Calculations on oxygen on a monolayer of Pt on Pt on Pd(111) at +1% strain with BEEF-vdW (VASP, free layers: 2, k points: 12, layers: 4, spin orbit: False) yield an O adsorption energy at 1/4 ML coverage of -1.12 eV and a perpendicular stretch frequency ν_⊥ of O adatoms at 1/4 ML of 439 cm^-1.

Calculations on Sb substituting for Ge in plane 4 (site 1, 4 Ge neighbors) at the a-Ti₀.₅₀Ge₀.₅₀/Ge interface, sample 1 with HSE06 + spin-orbit coupling yield a segregation energy with respect to a bulk site of -0.44 eV and an n-SBH change of -0.628 eV.